Calculated properties

zinc indium gallium oxide ZnInGaO4 in R3m, No. 160, Na_Zn defect / r2SCAN with HSE06 band edges + a polaron self-interaction correction (remark: the host's gap may be too narrow; this method missed its lab check) / acceptor ionization energy (0/-1) 0.88 eV / Ec − ε(0/-1) 2.15 eV
amorphous SiO2, reaction Si-O + H2O → Si-OH + H-O of one molecule with one Si-O bond, at one 1.63 Å bond picked for a low transition state, with the attacked Si bonded to 4 O, and the leaving O to 2 Si at an angle of 117° to the bond / transition-state theory on r2SCAN+rVV10 (remark: not checked against measurements; a learned potential made the glass; the attacked bond doesn't fully break; no tunnelling or back reaction) / log10 of the attempt frequency in s⁻¹ at 25 °C, including the zero-point energy factor 12.9 / log10 of the first-order rate constant in s⁻¹ at 400 °C for a molecule adjacent to the bond 5.9 / common logarithm of the rate per bond in s⁻¹ at sorption equilibrium with 1 bar of gas at 400 °C 2.5 / log10 of the attempt frequency in s⁻¹ at 400 °C, including the zero-point energy factor 11.8 / log10 of the first-order rate constant in s⁻¹ at 900 °C for a molecule adjacent to the bond 8.1 / common logarithm of the rate per bond in s⁻¹ at sorption equilibrium with 1 bar of gas at 900 °C 3.8